Crystal & Symmetry & Method & Volume [Å³/atom] \\
\hline
cesium lithium mercury bromide CsLiHgBr4 & No. 11 & r²SCAN+rVV10 & 32.0 \\